DFT results

Formula; System; Functional; Remark; q(E_F = E_VBM), a-HfO2 [e]; Stable charge state with the Fermi level at the conduction band minimum of a-HfO2 [e]
near-interface oxygen vacancy in a-HfO2/a-Al2O3; 0.1 Å into the amorphous Al2O3 from interface 1; HISS; "one site in one model; shallow levels aren't counted; the defect moves or rebonds away from this site; a lower structure may be missing"; 2; -2
defect complex of an oxygen vacancy and an added chlorine atom near the a-HfO2/a-SiO2 heterointerface; 0.3 Å into the amorphous HfO2 from interface 1; r2SCAN; "one site in one model; shallow levels aren't counted"; 1; -1